Calculated properties

compound & symmetry & experiment & theory & remark & result \\
\hline
hexagonal K3Bi & P63/mmc & - & G0W0 from r²SCAN (with r²SCAN's spin-orbit coupling added) & - & calculated direct bandgap E$_{g}$,dir (G0W0 with SOC) 0.36 eV; calculated E$_{g}$,dir − E$_{g}$ (G0W0+SOC) 0.00 eV \\
Hf3Mn2Si3 & P63/mcm & - & r2SCAN meta-GGA & - & calculated energy band gap 0.00 eV \\
PbCa$_{2}$I$_{6}$ & P$\bar{3}$m1 & - & r²SCAN+rVV10 & - & magnetization M 0.00 Bohr magnetons per atom \\
ZrNI & P$\bar{1}$ & ZrNI (FeOCl type, Pmmn): density 5.31 g/cm³ (X-ray density, X-ray powder diffraction) & DFT (PBE) & - & crystal density 4.62 g/cm³; energy relative to the most stable decomposition products -135 meV atom⁻¹; cohesive energy 5.69 eV per atom \\
BiSeCl & Pnma & - & r²SCAN+D3 & - & magnetization M 0.00 Bohr magnetons per atom \\
ordered CsGe$_{0.5}$Si$_{0.5}$ & P$\bar{4}$2m & - & r2SCAN meta-GGA & - & crystal density 2.92 g/cm³; energy relative to the most stable decomposition products 228 meV atom⁻¹; cohesive energy 2.49 eV per atom \\
V$_{2}$F$_{5}$ & C2/c & - & r²SCAN+rVV10 & - & cohesive energy 5.25 eV per atom; N(E$_{F}$) 0.434 per eV per atom \\
RhCo$_{3}$S$_{8}$ & R$\bar{3}$ & - & r2SCAN meta-GGA & - & crystal density 5.09 g/cm³; energy relative to the most stable decomposition products -9 meV atom⁻¹; cohesive energy 4.10 eV per atom; N(E$_{F}$) 0.24 per eV per atom \\
AgNaI$_{2}$ & P4/mmm & - & a fit to the RPA's screening (on r²SCAN's bands) & - & inverse screening radius 1.18 Å⁻¹ \\
Bi$_{2}$NiLa & P4/nmm & - & r2SCAN meta-GGA & - & crystal density 9.70 g/cm³; energy relative to the most stable decomposition products 33 meV atom⁻¹; cohesive energy 3.91 eV per atom; N(E$_{F}$) 0.73 per eV per atom \\
Dy$_{2}$TlSCl$_{5}$ & C2/c & - & DFT (PBE) & 4f moments left out & magnetization M 0.00 Bohr magnetons per atom \\
ZrPbF$_{8}$ & P422 & - & r2SCAN meta-GGA & - & volume 11.3 Å³ per atom \\